DFT results

HSE06 hybrid DFT gives Mg2AlGeAs3Te in P21 a ΔEf of -0.51 eV atom⁻¹. r2SCAN meta-GGA predicts that GdGe17Si6O47F in P1 has a ΔEf of -2.13 eV atom⁻¹. r2SCAN meta-GGA predicts that MnAuB in Cmcm has a ΔEf of -0.22 eV atom⁻¹. r2SCAN+rVV10 predicts that MgSn2(BO3)2(CO3)2 in R-3 has a ΔEf of -2.07 eV atom⁻¹. r2SCAN+rVV10 gives LaPd4ThS8 in I-4 a ΔEf of -1.16 eV atom⁻¹. r2SCAN+rVV10 predicts that Sc5Te4Se4 in P2/c has a ΔEf of -1.56 eV atom⁻¹. HSEsol gives Mg16TcSb7N24 in Pm a ΔEf of -0.48 eV atom⁻¹. r2SCAN+rVV10 predicts that AgAuSc2O4 in P2/c has a ΔEf of -2.51 eV atom⁻¹.